Computed values

hexagonal-diamond Ge (space group P63/mmc), at 1.5 GPa by Tersoff (force field) => ΔH relative to the diamond-cubic phase 0.000 meV atom⁻¹